Simulation summary

At the r2SCAN+rVV10 level, monoclinic CrKP2SeS6 in C2 shows a field gradient Vzz (K) of 1.24 ×10²¹ V/m², a field gradient's asymmetry (K) of 0.79, a quadrupole coupling size (K) of 1.81 MHz, a highest NQR line (K) of 0.994 MHz, a field gradient Vzz (Cr) of -0.88 ×10²¹ V/m² and a field gradient's asymmetry (Cr) of 0.02.
At the HSE06 hybrid DFT level, Pm(OH)3 in P63/m (remark: 4f levels left out) shows a calculated band gap of 5.43 eV.
At the r2SCAN meta-GGA level, tetragonal Al4GaZn3La2 in P-4m2 shows a unscreened plasma energy of free electrons of 3.75 eV, a least unscreened plasma energy over polarisations of 2.53 eV, a lowest plasmon of 13.39 eV, a sunlight absorbed by an opaque piece of 39 %, a daylight through a 10 nm film of 17 % and a width of hyperbolic range of 0.00 eV.
At the HSE06 hybrid DFT level, monoclinic C10H10Cl2CuN2 in P21/c shows a sizes of the largest moments within atomic spheres (Cu) of 0.69 μB.
At the r2SCAN+rVV10 level, rhombohedral NpCsI6 in R-3m shows a states at Fermi level with spin-orbit coupling of 0.47 per eV per atom.
At the r2SCAN meta-GGA level, trigonal Al2Ga7 in P-31m shows an electrons per atom (filled shells, Ga 4s) of 1.2, a band centre from the Fermi level (filled shells, Ga 4s) of -5.29 eV, an electrons per atom (filled shells, Ga 4p) of 1.8, a band centre from the Fermi level (filled shells, Ga 4p) of -4.61 eV, an electrons per atom (filled shells, Al 3p) of 1.8 and a band centre from the Fermi level (filled shells, Al 3p) of -4.75 eV.
At the r2SCAN meta-GGA level, tetragonal Rh5ZrSc2Si2 in P4/mbm shows a mean Bader charge (Sc) of 1.68 e, a mean Bader charge (Zr) of 1.66 e, a mean Bader charge (Rh) of -1.22 e and a mean Bader charge (Si) of 0.54 e.
At the r2SCAN+rVV10 level, monoclinic RbCs5H6 in C2/m shows an energy above hull of 8 meV/atom, a cohesive energy of 1.85 eV/atom and a density of 3.46 g/cm³.
According to r2SCAN meta-GGA, orthorhombic UCrS3 in Pnma has a nearest neighbours (Cr–S) of 2.40 Å and a nearest neighbours (U–S) of 2.73 Å.
At the r2SCAN+rVV10 level, triclinic C24H28B2N16O2Sr in P-1 shows a bulk modulus of 13 GPa.
According to r2SCAN+rVV10, triclinic C12H9ClN2O in P-1 has a hole mass (at 9° from [1−11]) of 2.2 m_e, a hole mass (at 22° from [011]) of 7.2 m_e and a hole mass (at 17° from the normal to the bc plane) of 29 m_e.
According to r2SCAN meta-GGA, tetragonal Cr4Mo5V in P4/mmm has a log moment slope with log volume of 10.8 and a hydrostatic bulk modulus of 231 GPa.
According to r2SCAN+rVV10, rhombohedral GaCuSrBa in R3m has an interband ε2 (0.5 eV) of 46, an interband ε2 (0.75 eV) of 41, an interband ε2 (1 eV) of 42, an interband ε2 (1.25 eV) of 29, an interband ε2 (1.5 eV) of 18 and an interband ε2 (2 eV) of 8.6.
According to r2SCAN meta-GGA, CuSc2InS4 in Cmcm has an elastic constant (C11) of 123 GPa, an elastic constant (C12) of 41.0 GPa, an elastic constant (C13) of 31.9 GPa, an elastic constant (C22) of 97.4 GPa, an elastic constant (C23) of 42.0 GPa and an elastic constant (C33) of 111 GPa.
According to r2SCAN meta-GGA, rhombohedral BaYB2O6 in R-3 has an electrons per atom (filled shells, Ba 5p) of 5.9, a band centre from the Fermi level (filled shells, Ba 5p) of -10.64 eV, an electrons per atom (filled shells, Y 4d) of 1.2, a band centre from the Fermi level (filled shells, Y 4d) of -3.21 eV, an electrons per atom (filled shells, B 2p) of 1.0 and a band centre from the Fermi level (filled shells, B 2p) of -4.11 eV.
At the r2SCAN+rVV10 level, rhombohedral TiHfBa2Se6 in R-3m shows a calculated band gap of 0.00 eV.